DFT results

HSE06 hybrid DFT predicts that a (110)-oriented surface of GaNiRuMg (F-43m, No. 216) (t_film = 8.4 Å) (remark: doubtful: it includes the strain energy of another functional's geometry) has an E_surf of 1.79 J m⁻².